Computed values

Q: What does HSEsol+SOC give for Ag2HgSiOTe3 (Cm)?
A: The volume per atom is 27.5 Å^3/atom.

Task: estimate the rev-vdW-DF2 result for Bi₂GeSTe₃ (R3m, No. 160).
Answer: enthalpy of formation -0.31 eV per atom

Q: What does GGA-PBEsol give for BCd₂ (P3̄m1, No. 164)?
A: The softest optical mode frequency at q = 0 (negative if unstable) is 34.10 cm^-1.

Task: estimate the BEEF-vdW result for P₂SeTeZr₂ (Imm2, No. 44).
Answer: G_Hill 68.91 GPa, Hill-averaged Young's modulus 167.2 GPa, νH 0.213, longitudinal sound velocity vl (polycrystalline) 5.600 km s⁻¹, polycrystalline transverse sound velocity 3.382 km s⁻¹ and θD^el 405.3 K

Q: What does PET-OMAD-S (machine-learned potential) give for HfAg (Pmma) (remark: without LO-TO splitting)?
A: The highest-frequency Γ mode without LO–TO splitting is 160 cm^-1.

Q: What does HSE give for O₂PdRh delafossite?
A: The enthalpy of formation is -0.77 eV per atom.

Q: What does rev-vdW-DF2 give for Bi₂Sr₂Zn (Cmc2₁, No. 36) (remark: doubtful: it includes the strain energy of another functional's geometry)?
A: The enthalpy of formation is -0.68 eV per atom.

Task: estimate the B3LYP result for In3Al2P2As3 (R3m).
Answer: volume per atom 26.1 Å^3/atom

Q: What does GGA-PBEsol give for La₂S₂Se (Immm, No. 71)?
A: The static k value is 13.7.

Task: estimate the vdW-DF2 result for Ar (Pm3̄n, No. 223) (P = 6 GPa).
Answer: volume per atom 25.5 Å^3/atom

Task: estimate the MACE-MPA-0 (machine-learned potential) result for Mg₃SSe₂ (P3m1, No. 156).
Answer: softest optical mode frequency at q = 0 (negative if unstable) 35.53 cm^-1

Q: What does AM05 give for Ga2B2AsBi3 (C2)?
A: The average DOS within approximately ±0.2 eV of the Fermi level is 0.030 states/eV per atom.